Simulation summary

[r²SCAN+rVV10] In2SiF6 (010) surface [Fmmm], terminated by 2 F, with In2SiF2 beneath: out-of-plane displacement of outer fluorine atoms (positive away from the slab centre) = -0.04 Å
[r²SCAN] Ba3Au4In4 (011) surface [Immm], Ba-terminated, with In and Au beneath: out-of-plane displacement of outer barium atoms (positive away from the slab centre) = 0.01 Å